First-principles data

Crystal	Symmetry	Functional	Remark	ΔHf [eV atom⁻¹]
ScNbP2I2	Pm	DFT-LDA	doubtful: it includes the strain energy of another functional's geometry	-0.81
ordered Zr0.5Hf0.5O2	P-4m2	SevenNet-0 (machine-learned potential)	-	-3.43